Simulation summary

formula & space group & case & method & result \\
\hline
tetragonal AlFe$_5$V$_4$ & P4/mmm, #123 & (1 1 0) slab, 8.0 Å thick film & DFT (PBEsol) & total magnetic moment per atom 0.00 μB per atom \\
4Ha-tantalum(IV) selenide & - & two-dimensional crystal, 2 monolayers & r2SCAN+rVV10 & density of states within about 0.2 eV of the Fermi energy 0.774 states/eV per atom \\